First-principles data

According to r²SCAN+rVV10, Cs₂Gd₇SiCl₁₈ (R-3) has an opposite-spin valence band edge below the VBM of 1.87 eV and a width of the fully spin-polarized energy window above the CBM of 0.05 eV.
At the r2SCAN meta-GGA level, Mn2FeNi (I-4m2) shows a magnetic moment on the iron atom of 2.66 μB and a magnetic moment on the nickel atom of 0.46 μB.